Compound, Symmetry, System, Method, Remark, Cell spin magnetic moment [μB], Highest spin magnetic moment among all atomic sites [μB]
ordered RuGe0.5Si0.5, No. 4, "Mn replacing Ru (MnRu) (next to 3 Ge, 6 Ru and 4 Si), substitution level 1/16", r2SCAN, "doubtful: the moment doesn't fit the electron count, so bands are partly filled on this k-mesh", 3.963, 3.301
baddeleyite-type TiO2, P21/c, "Nb substituting for Ti, 25% Nb", r2SCAN, -, 1, 0.293
BST 50/50 (BaSrTi2O6), No. 107, "neutral O vacancy (VO) (5-fold site), 30-atom simulation cell", PBEsol, "doubtful: the moment doesn't fit the electron count, so bands are partly filled on this k-mesh", 0.993, 0.171
ordered SnS1.5Se0.5, No. 44, "As replacing Se (AsSe), substitution level 1/4", HSEsol, doubtful, 0.000, 0.000
HAlO2, No. 205, "F replacing O (FO), substitution level 1/16", PBEsol, -, 0.969, 0.118
KZnAs, P63/mmc, "neutral As vacancy, 24-atom cell", PBE+D3, doubtful, 0.454, 0.035
paraelectric caesium dihydrogen phosphate, -, "neutral Cs vacancy (VCs), 32-atom simulation cell", PBEsol, -, 1, 0.137
ordered Hf0.5Ti0.5S2, No. 164, "Nb replacing Ti (NbTi), substitution level 1/4", r²SCAN+D3(BJ), "doubtful: the moment doesn't fit the electron count, so bands are partly filled on this k-mesh", 0.502, 0.241
CrAsBr, "R3m, rhombohedral", "neutral antisite arsenic on the bromine sublattice (site 1 of 2), 24-atom supercell", PBE, "doubtful: the moment doesn't fit the electron count, so bands are partly filled on this k-mesh", 15.63, 2.579
Ga2TeSe, -, "neutral Ga-on-Se antisite in a sheet, 36-atom cell", PBEsol, -, 0.999, 0.137
wurtzite aluminium nitride, No. 186, "neutral interstitial N (N_i), 36-atom supercell at -0.5% (0001) epitaxial strain", WC, -, 1, 0.221
beta-NaFeO2-type magnesium silicon nitride, -, "C replacing N (CN) (site 1 of 2), substitution level 1/16", LDA, -, 0.999, 0.294